- ZrN (P6_3/mmc), neutral zirconium vacancy, 36-atom host supercell: PBE DOS within ~0.4 eV of EF 0.283 states/eV per atom
- Ta2VN3 (P3), Ti substituting for Ta (site 2 of 4), 8.33% Ti: PBE DOS within ~0.4 eV of EF 0.173 states/eV per atom
- Zr2Hf3N5 (C2/m), carbon replacing nitrogen (next to 6 Hf), 1-in-15 replacement: r2SCAN DOS within ~0.4 eV of EF 0.287 states/eV per atom
- C15 Al2Ca, lead replacing aluminum, 1-in-16 replacement: PBE DOS within ~0.4 eV of EF 0.489 states/eV per atom
- Nb2CN (P4/mmm): PBEsol (remark: doubtful) DOS within ~0.4 eV of EF 0.443 states/eV per atom
- Fe2Co3Ni3 (P-4m2), Pt substituting for Co (next to 2 Co, 4 Fe and 6 Ni), 1 in 12: PBEsol DOS within ~0.4 eV of EF 0.874 states/eV per atom, net μ_spin per cell 46.37 μ_B, maximum local spin moment 2.714 μ_B
- Pd2GeSi (Pmc2_1): PBEsol DOS within ~0.4 eV of EF 0.261 states/eV per atom
- PdSe2 (Pa-3), antimony replacing selenium, 1-in-16 replacement: LDA DOS within ~0.4 eV of EF 0.546 states/eV per atom
- Cu6SeS5 (P3m1), neutral S vacancy (site 2 of 5), 36-atom cell: PBEsol DOS within ~0.4 eV of EF 0.375 states/eV per atom
- CaPd2Ge2 (I4/mmm): PBE DOS within ~0.4 eV of EF 0.530 states/eV per atom
- NbB2 (Cmmm): PBE DOS within ~0.4 eV of EF 0.321 states/eV per atom
- Ta4C3 (R3m), neutral oxygen interstitial, 28-atom host supercell: r2SCAN DOS within ~0.4 eV of EF 0.318 states/eV per atom